First-principles data

monoclinic BaTa2O6 (C2/m) by DFT-r2SCAN → unit-cell parameter a 9.927 Å, unit-cell edge length b 3.901 Å, unit cell dimension c 7.873 Å, ρ 7.008 g/cc, avg. NN distance rNN 1.968 Å, conventional-cell β 112.3 deg [observed: BaTa2O6 (hexagonal, P6/mmm): density = 7.65 g/cm³ (experimental density)]